Simulation summary

Crystal & Space group & Method & Plasma frequency [eV] & Rms Fermi velocity [×10⁵ m/s] & Resistivity times mean free path [×10⁻¹⁶ Ω m²] & Lowest plasma frequency [eV] & Highest plasma frequency [eV] & Resistivity times mean free path along best axis [×10⁻¹⁶ Ω m²] \\
\hline
intermetallic Ni₅CuZn₄ & #123 & r²SCAN & 5.15 & 5.17 & 10.5 & 4.55 & 5.43 & 8.88 \\
intermetallic La₆PtSn₂ & #189 & r²SCAN & 1.42 & 1.65 & 44.3 & 1.19 & 1.79 & 29.4 \\
CaGaGe & Imm2 & r²SCAN & 3.03 & 5.56 & 32.2 & 2.17 & 3.56 & 25.0 \\
intermetallic Li₂MgPd₂In₂ & #166 & r²SCAN & 6.27 & 9.60 & 12.6 & 6.07 & 6.37 & 12.3 \\